Simulation summary

formula & symmetry & system & theory & remark & maximum S²σ/τ at 300 K [×10¹⁰ W/(m K² s)] & maximum S²σ/τ at 600 K [×10¹⁰ W/(m K² s)] & maximum S²σ/τ at 900 K [×10¹⁰ W/(m K² s)] \\
\hline
Cu3 P1 S2 Se2 & Pmn2$_{1}$ & holes & r2SCAN+SOC & The undoped crystal's own electrons and holes change the coefficient by 10 μV/K or more up to 10¹⁹ per cm³ at 900 K, and the second set's often at heavier doping and lower temperature too. Those values hang on the gap, and on giving electrons and holes the same relaxation time. r2SCAN usually makes a gap too narrow. HSE06 gives these bands a gap of 1.56 eV & 8.6 & 28 & 45 \\